Computed values

Task: estimate the r2SCAN result for Ru2TiSi in Fm-3m.
Answer: highest mode slope 2.4 cm-1/GPa, highest mode Gruneisen parameter 2.12, least Gruneisen parameter of modes from 50 cm-1 1.78 and bulk modulus 266 GPa

Task: estimate the r2SCAN+rVV10 result for BaMg2Sb2 in P-3m1.
Answer: highest mode slope 5.2 cm-1/GPa, highest mode Gruneisen parameter 0.87, least Gruneisen parameter of modes from 50 cm-1 0.87 and bulk modulus 41 GPa